Computed values

With RPBE, we obtain for a pseudomorphic Ir film on the bare TaC(100) surface (remark: the same calculation in r2SCAN+rVV10 missed its lab check on wetting) an energy cost per film atom of growing monolayer 1 from strain-free bulk metal (negative when wetting is favoured) of 0.90 eV, a film growth energy per atom for monolayer 2, referenced to the relaxed bulk metal of 0.71 eV, a film growth energy per atom for monolayer 3, referenced to the relaxed bulk metal of 0.22 eV, a surface energy change Δγ at 1 ML, with the film metal referenced to its bulk of 1.46 J/m² and an average energy per atom to desorb the whole first monolayer as free atoms of 5.63 eV.
With rev-vdW-DF2, we obtain for a pseudomorphic Ta film on Mo(110) (remark: the same calculation in r2SCAN+rVV10 missed its lab check on wetting) an energy cost per film atom of growing monolayer 1 from strain-free bulk metal (negative when wetting is favoured) of -0.26 eV, a film growth energy per atom for monolayer 2, referenced to the relaxed bulk metal of -0.05 eV, a film growth energy per atom for monolayer 3, referenced to the relaxed bulk metal of 0.07 eV, a surface energy change Δγ at 1 ML, with the film metal referenced to its bulk of -0.59 J/m², an average energy per atom to desorb the whole first monolayer as free atoms of 8.51 eV and a subsurface burial energy of the first monolayer, per atom (negative if burial is favored) of -0.01 eV.
With rev-vdW-DF2, we obtain for a pseudomorphic Ti film on the bare TiC(100) surface (remark: the same calculation in r2SCAN+rVV10 missed its lab check on wetting) an energy cost per film atom of growing monolayer 1 from strain-free bulk metal (negative when wetting is favoured) of 0.13 eV, a film growth energy per atom for monolayer 2, referenced to the relaxed bulk metal of -0.34 eV, a film growth energy per atom for monolayer 3, referenced to the relaxed bulk metal of 0.16 eV, a surface energy change Δγ at 1 ML, with the film metal referenced to its bulk of 0.22 J/m² and an average energy per atom to desorb the whole first monolayer as free atoms of 5.26 eV.
Calculations on a pseudomorphic W film on Rh(110) with RPBE (remark: the same calculation in r2SCAN+rVV10 missed its lab check on wetting) yield an energy cost per film atom of growing monolayer 1 from strain-free bulk metal (negative when wetting is favoured) of 0.43 eV, a film growth energy per atom for monolayer 2, referenced to the relaxed bulk metal of 0.45 eV, a film growth energy per atom for monolayer 3, referenced to the relaxed bulk metal of 0.34 eV, a surface energy change Δγ at 1 ML, with the film metal referenced to its bulk of 0.66 J/m², an average energy per atom to desorb the whole first monolayer as free atoms of 7.22 eV and a subsurface burial energy of the first monolayer, per atom (negative if burial is favored) of -1.01 eV.
Calculations on pseudomorphic Zn on monolayer WSe2 with r2SCAN+rVV10 (remark: this method missed its lab check on wetting) yield an energy cost per film atom of growing monolayer 1 from strain-free bulk metal (negative when wetting is favoured) of 1.08 eV, a film growth energy per atom for monolayer 2, referenced to the relaxed bulk metal of 0.40 eV, a film growth energy per atom for monolayer 3, referenced to the relaxed bulk metal of 0.26 eV, a surface energy change Δγ at 1 ML, with the film metal referenced to its bulk of 1.83 J/m² and an average energy per atom to desorb the whole first monolayer as free atoms of 0.61 eV.
With r2SCAN+rVV10, we obtain for a pseudomorphic Rh film on Nb(100) (remark: this method missed its lab check on wetting) an energy cost per film atom of growing monolayer 1 from strain-free bulk metal (negative when wetting is favoured) of -1.25 eV, a film growth energy per atom for monolayer 2, referenced to the relaxed bulk metal of 0.70 eV, a film growth energy per atom for monolayer 3, referenced to the relaxed bulk metal of 0.22 eV, a surface energy change Δγ at 1 ML, with the film metal referenced to its bulk of -1.84 J/m², an average energy per atom to desorb the whole first monolayer as free atoms of 7.03 eV and a subsurface burial energy of the first monolayer, per atom (negative if burial is favored) of 0.84 eV.
With RPBE, we obtain for pseudomorphic Pt on Ir(110) (remark: the same calculation in r2SCAN+rVV10 missed its lab check on wetting) an energy cost per film atom of growing monolayer 1 from strain-free bulk metal (negative when wetting is favoured) of -0.53 eV, a film growth energy per atom for monolayer 2, referenced to the relaxed bulk metal of -0.10 eV, a film growth energy per atom for monolayer 3, referenced to the relaxed bulk metal of 0.09 eV, a surface energy change Δγ at 1 ML, with the film metal referenced to its bulk of -0.79 J/m², an average energy per atom to desorb the whole first monolayer as free atoms of 5.36 eV and a subsurface burial energy of the first monolayer, per atom (negative if burial is favored) of 0.76 eV.
With r2SCAN+rVV10, we obtain for a pseudomorphic Ru film on Ag(100) (remark: this method missed its lab check on wetting) an energy cost per film atom of growing monolayer 1 from strain-free bulk metal (negative when wetting is favoured) of 2.02 eV, a film growth energy per atom for monolayer 2, referenced to the relaxed bulk metal of -0.24 eV, a film growth energy per atom for monolayer 3, referenced to the relaxed bulk metal of 0.84 eV, a surface energy change Δγ at 1 ML, with the film metal referenced to its bulk of 3.90 J/m², an average energy per atom to desorb the whole first monolayer as free atoms of 4.65 eV and a subsurface burial energy of the first monolayer, per atom (negative if burial is favored) of -0.55 eV.
Calculations on pseudomorphic Au on Ta(110) with PBEsol (remark: the same calculation in r2SCAN+rVV10 missed its lab check on wetting) yield an energy cost per film atom of growing monolayer 1 from strain-free bulk metal (negative when wetting is favoured) of -0.80 eV, a film growth energy per atom for monolayer 2, referenced to the relaxed bulk metal of -0.15 eV, a film growth energy per atom for monolayer 3, referenced to the relaxed bulk metal of 0.08 eV, a surface energy change Δγ at 1 ML, with the film metal referenced to its bulk of -1.68 J/m², an average energy per atom to desorb the whole first monolayer as free atoms of 4.53 eV and a subsurface burial energy of the first monolayer, per atom (negative if burial is favored) of 1.07 eV.
With RPBE, we obtain for a pseudomorphic Hf film on Ta(100) (remark: the same calculation in r2SCAN+rVV10 missed its lab check on wetting) an energy cost per film atom of growing monolayer 1 from strain-free bulk metal (negative when wetting is favoured) of -0.58 eV, a film growth energy per atom for monolayer 2, referenced to the relaxed bulk metal of 0.30 eV, a film growth energy per atom for monolayer 3, referenced to the relaxed bulk metal of 0.07 eV, a surface energy change Δγ at 1 ML, with the film metal referenced to its bulk of -0.83 J/m², an average energy per atom to desorb the whole first monolayer as free atoms of 6.47 eV and a subsurface burial energy of the first monolayer, per atom (negative if burial is favored) of 1.11 eV.
Calculations on a pseudomorphic Pd film on Al(111) with PBEsol (remark: the same calculation in r2SCAN+rVV10 missed its lab check on wetting) yield an energy cost per film atom of growing monolayer 1 from strain-free bulk metal (negative when wetting is favoured) of -0.77 eV, a film growth energy per atom for monolayer 2, referenced to the relaxed bulk metal of 0.14 eV, a film growth energy per atom for monolayer 3, referenced to the relaxed bulk metal of 0.11 eV, a surface energy change Δγ at 1 ML, with the film metal referenced to its bulk of -1.76 J/m², an average energy per atom to desorb the whole first monolayer as free atoms of 5.21 eV and a subsurface burial energy of the first monolayer, per atom (negative if burial is favored) of -0.61 eV.
Calculations on a pseudomorphic Au film on Nb(100) with rev-vdW-DF2 (remark: the same calculation in r2SCAN+rVV10 missed its lab check on wetting) yield an energy cost per film atom of growing monolayer 1 from strain-free bulk metal (negative when wetting is favoured) of -1.07 eV, a film growth energy per atom for monolayer 2, referenced to the relaxed bulk metal of -0.17 eV, a film growth energy per atom for monolayer 3, referenced to the relaxed bulk metal of 0.10 eV, a surface energy change Δγ at 1 ML, with the film metal referenced to its bulk of -1.59 J/m², an average energy per atom to desorb the whole first monolayer as free atoms of 4.44 eV and a subsurface burial energy of the first monolayer, per atom (negative if burial is favored) of 1.53 eV.
With rev-vdW-DF2, we obtain for a pseudomorphic Zr film on the bare MgO(100) surface (remark: the same calculation in r2SCAN+rVV10 missed its lab check on wetting) an energy cost per film atom of growing monolayer 1 from strain-free bulk metal (negative when wetting is favoured) of 1.19 eV, a film growth energy per atom for monolayer 2, referenced to the relaxed bulk metal of -0.23 eV, a film growth energy per atom for monolayer 3, referenced to the relaxed bulk metal of 0.11 eV, a surface energy change Δγ at 1 ML, with the film metal referenced to its bulk of 2.17 J/m² and an average energy per atom to desorb the whole first monolayer as free atoms of 5.16 eV.
Calculations on a pseudomorphic Ru overlayer on single-layer WS₂ with rev-vdW-DF2 (remark: the same calculation in r2SCAN+rVV10 missed its lab check on wetting) yield an energy cost per film atom of growing monolayer 1 from strain-free bulk metal (negative when wetting is favoured) of 2.79 eV, a film growth energy per atom for monolayer 2, referenced to the relaxed bulk metal of 0.84 eV, a film growth energy per atom for monolayer 3, referenced to the relaxed bulk metal of 0.67 eV, a surface energy change Δγ at 1 ML, with the film metal referenced to its bulk of 5.12 J/m² and an average energy per atom to desorb the whole first monolayer as free atoms of 4.37 eV.
With PBEsol, we obtain for pseudomorphic Al on Rh(100) (remark: the same calculation in r2SCAN+rVV10 missed its lab check on wetting) an energy cost per film atom of growing monolayer 1 from strain-free bulk metal (negative when wetting is favoured) of -1.39 eV, a film growth energy per atom for monolayer 2, referenced to the relaxed bulk metal of -0.14 eV, a film growth energy per atom for monolayer 3, referenced to the relaxed bulk metal of 0.01 eV, a surface energy change Δγ at 1 ML, with the film metal referenced to its bulk of -3.12 J/m², an average energy per atom to desorb the whole first monolayer as free atoms of 5.20 eV and a subsurface burial energy of the first monolayer, per atom (negative if burial is favored) of -0.39 eV.
Calculations on a pseudomorphic Os film on Ir(111) with rev-vdW-DF2 (remark: the same calculation in r2SCAN+rVV10 missed its lab check on wetting) yield an energy cost per film atom of growing monolayer 1 from strain-free bulk metal (negative when wetting is favoured) of 0.37 eV, a film growth energy per atom for monolayer 2, referenced to the relaxed bulk metal of -0.13 eV, a film growth energy per atom for monolayer 3, referenced to the relaxed bulk metal of -0.01 eV, a surface energy change Δγ at 1 ML, with the film metal referenced to its bulk of 0.92 J/m², an average energy per atom to desorb the whole first monolayer as free atoms of 8.34 eV and a subsurface burial energy of the first monolayer, per atom (negative if burial is favored) of -0.38 eV.
Calculations on pseudomorphic Mg on Mo(100) with rev-vdW-DF2 (remark: the same calculation in r2SCAN+rVV10 missed its lab check on wetting) yield an energy cost per film atom of growing monolayer 1 from strain-free bulk metal (negative when wetting is favoured) of -1.19 eV, a film growth energy per atom for monolayer 2, referenced to the relaxed bulk metal of 0.02 eV, a film growth energy per atom for monolayer 3, referenced to the relaxed bulk metal of 0.05 eV, a surface energy change Δγ at 1 ML, with the film metal referenced to its bulk of -1.92 J/m², an average energy per atom to desorb the whole first monolayer as free atoms of 2.56 eV and a subsurface burial energy of the first monolayer, per atom (negative if burial is favored) of 2.91 eV.
Calculations on pseudomorphic Ag on bare WC(0001), ending in W with RPBE (remark: the same calculation in r2SCAN+rVV10 missed its lab check on wetting) yield an energy cost per film atom of growing monolayer 1 from strain-free bulk metal (negative when wetting is favoured) of -0.37 eV, a film growth energy per atom for monolayer 2, referenced to the relaxed bulk metal of -0.05 eV, a film growth energy per atom for monolayer 3, referenced to the relaxed bulk metal of -0.06 eV, a surface energy change Δγ at 1 ML, with the film metal referenced to its bulk of -0.81 J/m² and an average energy per atom to desorb the whole first monolayer as free atoms of 2.38 eV.
With r2SCAN+rVV10, we obtain for pseudomorphic Pt on Os(0001) (remark: this method missed its lab check on wetting) an energy cost per film atom of growing monolayer 1 from strain-free bulk metal (negative when wetting is favoured) of -0.66 eV, a film growth energy per atom for monolayer 2, referenced to the relaxed bulk metal of -0.01 eV, a film growth energy per atom for monolayer 3, referenced to the relaxed bulk metal of 0.08 eV, a surface energy change Δγ at 1 ML, with the film metal referenced to its bulk of -1.64 J/m², an average energy per atom to desorb the whole first monolayer as free atoms of 6.77 eV and a subsurface burial energy of the first monolayer, per atom (negative if burial is favored) of 1.19 eV.
With r2SCAN+rVV10, we obtain for a pseudomorphic Zn film on the bare TaC(100) surface (remark: this method missed its lab check on wetting) an energy cost per film atom of growing monolayer 1 from strain-free bulk metal (negative when wetting is favoured) of 0.48 eV, a film growth energy per atom for monolayer 2, referenced to the relaxed bulk metal of -0.16 eV, a film growth energy per atom for monolayer 3, referenced to the relaxed bulk metal of 0.10 eV, a surface energy change Δγ at 1 ML, with the film metal referenced to its bulk of 0.78 J/m² and an average energy per atom to desorb the whole first monolayer as free atoms of 1.21 eV.
Calculations on a pseudomorphic Re film on Rh(100) with rev-vdW-DF2 (remark: the same calculation in r2SCAN+rVV10 missed its lab check on wetting) yield an energy cost per film atom of growing monolayer 1 from strain-free bulk metal (negative when wetting is favoured) of 0.57 eV, a film growth energy per atom for monolayer 2, referenced to the relaxed bulk metal of 0.03 eV, a film growth energy per atom for monolayer 3, referenced to the relaxed bulk metal of -0.01 eV, a surface energy change Δγ at 1 ML, with the film metal referenced to its bulk of 1.25 J/m², an average energy per atom to desorb the whole first monolayer as free atoms of 7.52 eV and a subsurface burial energy of the first monolayer, per atom (negative if burial is favored) of -1.08 eV.
With rev-vdW-DF2, we obtain for a pseudomorphic Pd film on Cu(111) (remark: the same calculation in r2SCAN+rVV10 missed its lab check on wetting) an energy cost per film atom of growing monolayer 1 from strain-free bulk metal (negative when wetting is favoured) of -0.03 eV, a film growth energy per atom for monolayer 2, referenced to the relaxed bulk metal of 0.34 eV, a film growth energy per atom for monolayer 3, referenced to the relaxed bulk metal of 0.22 eV, a surface energy change Δγ at 1 ML, with the film metal referenced to its bulk of -0.08 J/m², an average energy per atom to desorb the whole first monolayer as free atoms of 4.05 eV and a subsurface burial energy of the first monolayer, per atom (negative if burial is favored) of 0.07 eV.
Calculations on a pseudomorphic Au film on Fe(100) with RPBE (remark: the same calculation in r2SCAN+rVV10 missed its lab check on wetting) yield an energy cost per film atom of growing monolayer 1 from strain-free bulk metal (negative when wetting is favoured) of -0.66 eV, a film growth energy per atom for monolayer 2, referenced to the relaxed bulk metal of 0.00 eV, a film growth energy per atom for monolayer 3, referenced to the relaxed bulk metal of 0.04 eV, a surface energy change Δγ at 1 ML, with the film metal referenced to its bulk of -1.30 J/m², an average energy per atom to desorb the whole first monolayer as free atoms of 3.12 eV and a subsurface burial energy of the first monolayer, per atom (negative if burial is favored) of 1.11 eV.
Calculations on a pseudomorphic V film on fcc Co(111) with rev-vdW-DF2 (remark: the same calculation in r2SCAN+rVV10 missed its lab check on wetting) yield an energy cost per film atom of growing monolayer 1 from strain-free bulk metal (negative when wetting is favoured) of 0.38 eV, a film growth energy per atom for monolayer 2, referenced to the relaxed bulk metal of 0.16 eV, a film growth energy per atom for monolayer 3, referenced to the relaxed bulk metal of 0.27 eV and a surface energy change Δγ at 1 ML, with the film metal referenced to its bulk of 1.15 J/m².
Calculations on a pseudomorphic Os film on W(100) with PBEsol (remark: the same calculation in r2SCAN+rVV10 missed its lab check on wetting) yield an energy cost per film atom of growing monolayer 1 from strain-free bulk metal (negative when wetting is favoured) of -0.40 eV, a film growth energy per atom for monolayer 2, referenced to the relaxed bulk metal of 1.22 eV, a film growth energy per atom for monolayer 3, referenced to the relaxed bulk metal of 0.81 eV, a surface energy change Δγ at 1 ML, with the film metal referenced to its bulk of -0.65 J/m², an average energy per atom to desorb the whole first monolayer as free atoms of 9.86 eV and a subsurface burial energy of the first monolayer, per atom (negative if burial is favored) of 0.86 eV.
With rev-vdW-DF2, we obtain for a pseudomorphic Ag film on the bare TiN(100) surface (remark: the same calculation in r2SCAN+rVV10 missed its lab check on wetting) an energy cost per film atom of growing monolayer 1 from strain-free bulk metal (negative when wetting is favoured) of 0.55 eV, a film growth energy per atom for monolayer 2, referenced to the relaxed bulk metal of -0.03 eV, a film growth energy per atom for monolayer 3, referenced to the relaxed bulk metal of -0.07 eV, a surface energy change Δγ at 1 ML, with the film metal referenced to its bulk of 0.99 J/m² and an average energy per atom to desorb the whole first monolayer as free atoms of 2.22 eV.
With rev-vdW-DF2, we obtain for a pseudomorphic Zn film on the bare TiN(100) surface (remark: the same calculation in r2SCAN+rVV10 missed its lab check on wetting) an energy cost per film atom of growing monolayer 1 from strain-free bulk metal (negative when wetting is favoured) of 0.38 eV, a film growth energy per atom for monolayer 2, referenced to the relaxed bulk metal of 0.11 eV, a film growth energy per atom for monolayer 3, referenced to the relaxed bulk metal of 0.02 eV, a surface energy change Δγ at 1 ML, with the film metal referenced to its bulk of 0.69 J/m² and an average energy per atom to desorb the whole first monolayer as free atoms of 0.72 eV.
Calculations on a pseudomorphic Pd film on Pt(110) with PBEsol (remark: the same calculation in r2SCAN+rVV10 missed its lab check on wetting) yield an energy cost per film atom of growing monolayer 1 from strain-free bulk metal (negative when wetting is favoured) of -0.30 eV, a film growth energy per atom for monolayer 2, referenced to the relaxed bulk metal of 0.03 eV, a film growth energy per atom for monolayer 3, referenced to the relaxed bulk metal of 0.03 eV, a surface energy change Δγ at 1 ML, with the film metal referenced to its bulk of -0.44 J/m², an average energy per atom to desorb the whole first monolayer as free atoms of 4.74 eV and a subsurface burial energy of the first monolayer, per atom (negative if burial is favored) of 0.27 eV.
With PBEsol, we obtain for a pseudomorphic Ni film on Ag(111) (remark: the same calculation in r2SCAN+rVV10 missed its lab check on wetting) an energy cost per film atom of growing monolayer 1 from strain-free bulk metal (negative when wetting is favoured) of 1.17 eV, a film growth energy per atom for monolayer 2, referenced to the relaxed bulk metal of 0.34 eV, a film growth energy per atom for monolayer 3, referenced to the relaxed bulk metal of 0.48 eV, a surface energy change Δγ at 1 ML, with the film metal referenced to its bulk of 2.63 J/m², an average energy per atom to desorb the whole first monolayer as free atoms of 4.29 eV and a subsurface burial energy of the first monolayer, per atom (negative if burial is favored) of -0.48 eV.
Calculations on a pseudomorphic Mo film on Ti(0001) with rev-vdW-DF2 (remark: the same calculation in r2SCAN+rVV10 missed its lab check on wetting; the slab's magnetism may be an artefact) yield an energy cost per film atom of growing monolayer 1 from strain-free bulk metal (negative when wetting is favoured) of 0.43 eV, a film growth energy per atom for monolayer 2, referenced to the relaxed bulk metal of 0.22 eV, a film growth energy per atom for monolayer 3, referenced to the relaxed bulk metal of 0.35 eV, a surface energy change Δγ at 1 ML, with the film metal referenced to its bulk of 0.94 J/m², an average energy per atom to desorb the whole first monolayer as free atoms of 6.33 eV and a subsurface burial energy of the first monolayer, per atom (negative if burial is favored) of -0.45 eV.
With rev-vdW-DF2, we obtain for a pseudomorphic Ru film on Pd(110) (remark: the same calculation in r2SCAN+rVV10 missed its lab check on wetting) an energy cost per film atom of growing monolayer 1 from strain-free bulk metal (negative when wetting is favoured) of 1.23 eV, a film growth energy per atom for monolayer 2, referenced to the relaxed bulk metal of -0.02 eV, a film growth energy per atom for monolayer 3, referenced to the relaxed bulk metal of 0.16 eV, a surface energy change Δγ at 1 ML, with the film metal referenced to its bulk of 1.82 J/m², an average energy per atom to desorb the whole first monolayer as free atoms of 5.93 eV and a subsurface burial energy of the first monolayer, per atom (negative if burial is favored) of -0.58 eV.
Calculations on a pseudomorphic Ta film on the bare TiN(100) surface with PBEsol (remark: the same calculation in r2SCAN+rVV10 missed its lab check on wetting) yield an energy cost per film atom of growing monolayer 1 from strain-free bulk metal (negative when wetting is favoured) of 0.93 eV, a film growth energy per atom for monolayer 2, referenced to the relaxed bulk metal of 0.11 eV, a film growth energy per atom for monolayer 3, referenced to the relaxed bulk metal of 0.20 eV, a surface energy change Δγ at 1 ML, with the film metal referenced to its bulk of 1.66 J/m² and an average energy per atom to desorb the whole first monolayer as free atoms of 8.00 eV.